Calculated properties

Sb2Ge3O9 in P63/m, sheet, 1 layer by r²SCAN+rVV10 -> electron effective mass 5.75 m_e
Ti2PbSrO6 in No. 225 by revTPSS (remark: doubtful) -> electron effective mass 0.61 m_e
In3ScO6 in No. 146 by r2SCAN meta-GGA -> electron effective mass 0.29 m_e
W2MoS5Se in Cm, sheet, 2 layers by r²SCAN+D3(BJ) -> electron effective mass 0.38 m_e
ordered Mo0.25W0.75Se1.5Te0.5, nanosheet by DFT (PBE) -> electron effective mass 0.43 m_e
ordered MoS1.5Te0.5 in No. 8, nanosheet, 2 layers by rev-vdW-DF2 -> electron effective mass 0.59 m_e
ordered Hf0.5Ti0.5S2 in No. 10, nanosheet, 2 layers by r²SCAN+D3(BJ) (remark: doubtful) -> electron effective mass 0.48 m_e
BAs in P3m1, sheet, 4 layers by PW91 -> electron effective mass 0.29 m_e
ordered Cd0.25Mg0.5Zn0.25S0.75Se0.25 in No. 8 by WC -> electron effective mass 0.19 m_e
BiSbSe2Te in No. 8 by PBE+D3(BJ) -> electron effective mass 0.12 m_e
Ba2GeSe2S2 in P21/m by r2SCAN meta-GGA (remark: doubtful) -> electron effective mass 0.65 m_e
ordered AlTa0.5Nb0.5O4 in No. 71 by DFT (PBE) -> electron effective mass 0.89 m_e